Crystal; Symmetry; Case; Theory; Result
Nb2PdAl3; P63/mmc; -; r2SCAN meta-GGA; "lattice constant a 5.208 Å; lattice constant c 7.953 Å; density 6.634 g/cm³; mean distance to the nearest neighbour 2.619 Å; shortest distance between two atoms 2.516 Å"
A15 V3Sn; Pm-3n; Sc substituting for Sn, 1 in 8; r2SCAN meta-GGA; density of states within about 0.4 eV of the Fermi level 1.223 states/eV per atom